Computed values

Calculations on the band of the bend of OH bonded to Ga (the higher in wavenumber of 2 such; one mode per cell) at the reacting site before the step O-H* + TiCl4 → O-TiCl3* + HCl on amorphous InGaZnO<sub>4</sub> surface with 6.9 OH groups per nm² (lateral cell size 1.2 nm²) with GGA-PBEsol (remark: not checked against measurements; one small patch, and a learned potential made the glass) yield an IR intensity per cell from the dynamic dipole normal to the surface of 21 km/mol.